AlIn3O4 (Amm2) was studied in SevenNet-l3i5 (machine-learned potential), where its volume equals 17.8 A^3/atom. Within DFT-r2SCAN, BaLaV$_2$O$_5$ (P4/mmm) is found to have a crystal density of 6.328 g/cm^3, an average nearest-neighbour interatomic distance of 2.145 Å, a cell length a of 3.961 Å, a c lattice constant of 7.661 Å and a mean distance d$_{avg}$ of the 5 nearest atoms from the V site of 1.992 Å.